Q: What does DFT (r2SCAN) give for MnCo5Ge3 (P63/mcm)?
A: The mean Bader basin volume V_Bader of Mn is 10.2 Å3, the mean Bader basin volume V_Bader of Co is 11.2 Å3 and the mean Bader basin volume V_Bader of Ge is 13.5 Å3.

Q: What does r²SCAN+rVV10 give for ReCO4N3H6 (P-1)?
A: The average Re Bader charge is 2.93 e, the average C Bader charge is 1.86 e, the average O Bader charge is -0.95 e, the average N Bader charge is -1.31 e and the average H Bader charge is 0.49 e.

Task: estimate the DFT (r2SCAN) result for Ni4GeSi (P4mm).
Answer: mean atomic volume 11.7 Å³/atom

Task: estimate the r²SCAN+rVV10 result for SrCa2AgN (P4/mmm).
Answer: unscreened plasma frequency 3.48 eV, Fermi-surface rms average of vF 4.65 ×10⁵ m/s, ρλ 20.8 ×10⁻¹⁶ Ω m², ωp,min 3.43 eV, maximum plasma frequency 3.58 eV and product of resistivity and electron mean free path along the most favourable axis 19.5 ×10⁻¹⁶ Ω m²

Q: What does DFT (r2SCAN) give for Ti6NbIr5 (Immm)?
A: The spectral position of the reflectivity minimum is 400 nm and the reflectivity at the dip wavelength is 50 %.

Task: estimate the DFT (r2SCAN) result for Zr5FePb3 (P63/mcm).
Answer: average Zr Bader charge 1.13 e, average Fe Bader charge -1.18 e and average Pb Bader charge -1.50 e

Q: What does DFT (r2SCAN) give for HfPt9Zn2 (P4/mmm)?
A: The mean Bader basin volume V_Bader of Hf is 11.1 Å3, the mean Bader basin volume V_Bader of Pt is 16.8 Å3 and the mean Bader basin volume V_Bader of Zn is 9.9 Å3.

Q: What does DFT (r2SCAN) give for Ca2PtRuO6 (C2/m)?
A: The net magnetic moment μ is 0.00 μ_B/atom.

Q: What does DFT (r2SCAN) give for the 119Sn Mössbauer spectrum of Y4Sn3 (I-43d)?
A: The Sn isomer shift relative to CaSnO3 or SnO2 is 1.82 mm/s, the quadrupole splitting ΔEQ of Sn is -0.62 mm/s, the Vzz(Sn) is 7.47 ×10²¹ V/m² and the asymmetry parameter of the electric field gradient at Sn is 0.00.

Q: What does r²SCAN+U+rVV10 give for Co(H2SeO3)2Cl2·2H2O (P21/c)?
A: The mean Bader basin volume V_Bader of Co is 9.4 Å3, the mean Bader basin volume V_Bader of H is 1.7 Å3, the mean Bader basin volume V_Bader of Se is 14.8 Å3, the mean Bader basin volume V_Bader of Cl is 29.3 Å3 and the mean Bader basin volume V_Bader of O is 15.0 Å3.

Task: estimate the r²SCAN+rVV10 result for Ca2La4Sb3N2 (I4/mmm).
Answer: lanthanum 5d occupation number per atom 1.8, centroid of the occupied La 5d PDOS (EF = 0) -2.64 eV, lanthanum 4f occupation number per atom 0.2, centroid of the occupied La 4f PDOS (EF = 0) -2.05 eV, antimony 5s occupation number per atom 1.6 and centroid of the occupied Sb 5s PDOS (EF = 0) -9.03 eV

Q: What does DFT (r2SCAN) give for Ca2Ni3AlAs4 (P-4m2)?
A: The (ρλ)_max (worst transport axis) is 37.5 ×10⁻¹⁶ Ω m².

Q: What does DFT (r2SCAN) give for Na4PbO4 (P-1)?
A: The electron m* at 19° relative to the c axis is 0.43 m₀, the effective electron mass at 9° to the [1−10] direction is 0.45 m₀ and the effective electron mass at 17° to the [11−1] direction is 0.48 m₀.

Task: estimate the r²SCAN+rVV10 shifted to the HSE06 gap result for C4H16Br3CeO4 (P-1).
Answer: n∞ 1.54, optical permittivity ε_opt 2.39, refractive index at 589 nm 1.56, static electronic birefringence 0.051, Δn at 589 nm 0.053 and Abbe value 72

Q: What does r²SCAN+rVV10 give for CsNaRuBr6 (C2)?
A: The net magnetic moment μ is 0.00 μ_B/atom.

Task: estimate the DFT (r2SCAN) result for SrRuPF (P4/nmm).
Answer: mean atomic volume 17.5 Å³/atom

Q: What does DFT (r2SCAN) give for Mg2InGa6 (Immm) (remark: metallic, and in good metals electrons carry most of the heat)?
A: The Pugh's ratio B/G is 2.22, the speed of longitudinal sound waves is 4.05 km s⁻¹, the transverse sound velocity is 2.15 km s⁻¹, the mean sound speed is 2.40 km s⁻¹, the Debye temperature (ΘD) is 264 K and the theoretical minimum κL is 0.63 W/(m·K).

Q: What does DFT (r2SCAN) give for ordered CaIn0.5Ga0.5 (Fm-3m)?
A: The spectral position of the reflectivity minimum is 490 nm and the reflectivity at the dip wavelength is 46 %.

Task: estimate the r²SCAN+rVV10 result for ZnTc2O8 (P-3m1).
Answer: Vzz(Zn) -0.011 ×10²¹ V/m², asymmetry parameter of the electric field gradient at Zn 0.00, magnitude of the Zn quadrupole coupling constant 0.034 MHz, maximum zinc nuclear quadrupole resonance (NQR) frequency 0.010 MHz, Vzz(Tc) 1.01 ×10²¹ V/m² and asymmetry parameter of the electric field gradient at Tc 0.00

Q: What does r²SCAN+rVV10 give for La6Ge2AsSe3 (C2/m)?
A: The shear modulus μ is 40.1 GPa, the tensile modulus is 101 GPa, the negative ratio of transverse to axial strain is 0.25, the crystal density is 6.07 g/cm^3, the incompressibility K is 67.4 GPa and the universal elastic anisotropy index is 1.1.

Task: estimate the DFT (r2SCAN) result for Np3As4 (I-43d).
Answer: DOS at EF with SOC 0.75 per eV per atom

Q: What does r²SCAN+rVV10 give for Fr3InBi2 (Ibam)?
A: The indium 5s occupation number per atom is 1.2, the centre of gravity of the occupied In 5s states with respect to the top of the valence band is -4.90 eV, the indium 5p occupation number per atom is 1.9, the bismuth 6s occupation number per atom is 1.8, the centre of gravity of the occupied Bi 6s states with respect to the top of the valence band is -9.93 eV and the bismuth 6p occupation number per atom is 4.1.

Task: estimate the DFT (r2SCAN) result for Sc6MnCo5 (Immm).
Answer: N(EF) 0.37 per eV per atom

Q: What does DFT (r2SCAN) give for CaIrGe2 (Cmcm)?
A: The average Ca Bader charge is 1.39 e, the average Ir Bader charge is -1.30 e and the average Ge Bader charge is -0.05 e.